{"compound": "Ba2SrZn3F12", "space_group": "#166", "method": "HSE", "computed least direct gap [eV]": 7.00, "computed band gap with spin-orbit coupling [eV]": 6.99}
{"compound": "K3Er3ZrSe8", "space_group": "#166", "method": "r2SCAN+rVV10", "remark": "4f levels left out", "computed least direct gap [eV]": 1.69}
{"compound": "SrYb(OH)2Br2", "space_group": "#156", "method": "HSE", "computed least direct gap [eV]": 2.30, "computed band gap with spin-orbit coupling [eV]": 1.61, "computed least direct gap with spin-orbit coupling [eV]": 1.69}
{"compound": "PuRuF6", "space_group": "#2", "method": "HSE", "computed least direct gap [eV]": 2.35}
{"compound": "CoCN2", "space_group": "#194", "method": "HSE", "computed least direct gap [eV]": 3.20}
{"compound": "Ba3Al2Te6", "space_group": "#15", "method": "HSE", "computed least direct gap [eV]": 2.49, "computed band gap with spin-orbit coupling [eV]": 2.31, "computed least direct gap with spin-orbit coupling [eV]": 2.31}
{"compound": "RbYSiO4", "space_group": "P21/m", "method": "HSE", "computed least direct gap [eV]": 6.24, "computed band gap with spin-orbit coupling [eV]": 6.25}
{"compound": "Tl3Sc2VS6", "space_group": "#12", "method": "r²SCAN", "computed least direct gap [eV]": 0.28, "computed band gap with spin-orbit coupling [eV]": 0.19}
{"compound": "MoPO4", "space_group": "#63", "method": "HSE", "computed least direct gap [eV]": 3.68}
{"compound": "Al2TeO6", "space_group": "#58", "method": "HSE", "computed least direct gap [eV]": 5.02, "computed band gap with spin-orbit coupling [eV]": 5.02, "computed least direct gap with spin-orbit coupling [eV]": 5.02}
{"compound": "Li10Zn3Ge4O16", "space_group": "#1", "method": "HSE", "computed least direct gap [eV]": 5.21, "computed band gap with spin-orbit coupling [eV]": 5.21}
{"compound": "Ba2Al2S5", "space_group": "#15", "method": "HSE", "computed least direct gap [eV]": 4.35, "computed band gap with spin-orbit coupling [eV]": 4.25}